First-principles data

trigonal Ta$_3$Si$_5$C$_8$ (#156), substitutional Ge impurity at the C site (Ge$_\text{C}$) (site 3 of 8), dopant: Ge, 12.5% | SCAN | density of states within about 0.4 eV of the Fermi level 0.302 states/eV per atom
hexagonal NiMn$_5$ (#189) | PBEsol | density of states within about 0.4 eV of the Fermi level 1.245 states/eV per atom
triclinic NbTa$_3$Hf$_2$C$_6$ (#2), neutral native C interstitial (C$_\text{i}$), 24 atoms per supercell | MS-B86bl | density of states within about 0.4 eV of the Fermi level 0.281 states/eV per atom
Cu2VS4, Cl substituting for S in a sheet, 1 in 16 | HSE06 | density of states within about 0.4 eV of the Fermi level 0.216 states/eV per atom | spin polarisation near the Fermi level -70.09 % | net spin moment of the cell 3 μB | largest spin moment on one atom 0.251 μB
monoclinic Co$_7$CrTa$_4$ (#8), closely spaced dopants | HSE06 (remark: doubtful: the cells may be in different spin or electronic states, so their differences needn't come from the stated change) | density of states within about 0.4 eV of the Fermi level 0.686 states/eV per atom
cubic MgCa$_3$Sr (#221), substitutional Eu impurity at the Sr site (Eu$_\text{Sr}$), 1 out of 6 | PBEsol+U | density of states within about 0.4 eV of the Fermi level 1.111 states/eV per atom | spin polarisation near the Fermi level 1.16 % | net spin moment of the cell 8.084 μB | largest spin moment on one atom 6.827 μB
AuZn5 (P-62m), Al substituting for Zn (next to 3 Au and 9 Zn), 20% Al | MS2 | density of states within about 0.4 eV of the Fermi level 0.179 states/eV per atom
trigonal CdYbGe (#157) | HSE06 | density of states within about 0.4 eV of the Fermi level 0.102 states/eV per atom
hexagonal ZnMn$_3$C$_2$ (#194), neutral antisite C on the Zn sublattice (C$_\text{Zn}$), 48 atoms per supercell | HSE06 | density of states within about 0.4 eV of the Fermi level 0.262 states/eV per atom | spin polarisation near the Fermi level -19.88 % | net spin moment of the cell 60.65 μB | largest spin moment on one atom 2.926 μB
cubic silver arsenate (#218), substitutional Ni impurity at the As site (Ni$_\text{As}$), 1 out of 4 | PBEsol | density of states within about 0.4 eV of the Fermi level 0.431 states/eV per atom | spin polarisation near the Fermi level -11.86 % | net spin moment of the cell 4.941 μB | largest spin moment on one atom 1.775 μB
LiCa2RuO6 (P21/c), neutral Ca vacancy, 40-atom cell | HSE06 | density of states within about 0.4 eV of the Fermi level 0.090 states/eV per atom | spin polarisation near the Fermi level 32.05 % | net spin moment of the cell 2 μB | largest spin moment on one atom 0.562 μB
tetragonal CoRu$_3$Ca$_2$B$_4$ (#115), substitutional N impurity at the B site (N$_\text{B}$) (next to 4 Ru), 1 out of 16 | PBEsol | density of states within about 0.4 eV of the Fermi level 0.494 states/eV per atom
tetragonal Cu$_2$Ag$_5$ (#139), substitutional Mg impurity at the Ag site (Mg$_\text{Ag}$) (site 3 of 3), 1 out of 25 | r2SCAN+D4 | density of states within about 0.4 eV of the Fermi level 0.272 states/eV per atom
tetragonal SnGa$_3$Pt$_4$Sr$_2$ (#115), substitutional Pb impurity at the Sn site (Pb$_\text{Sn}$), 1 out of 4 | HSEsol | density of states within about 0.4 eV of the Fermi level 0.401 states/eV per atom
4Hb-TaS2 (P63/mmc) | OFR2 | density of states within about 0.4 eV of the Fermi level 0.524 states/eV per atom
V2RhPt (Cmmm) | v2-sregTM | density of states within about 0.4 eV of the Fermi level 0.887 states/eV per atom